Simulation summary

Formula, Space group, Case, Method, Electronic density of states near the Fermi level (within about 0.4 eV) [states/eV per atom]
InNZr2, "P21/m, No. 11", -, HSE06, 0.424
Y2Rh2In, C2/m, "La substituting for Y, 1 in 12", HSE06, 0.487
CuHf4Ni3, "Pm, No. 6", -, HSE12s, 0.526
BiSc4SeTe2, "P2/m, No. 10", "point defect Cl_{Se}, site fraction 1/4", HSE06, 0.370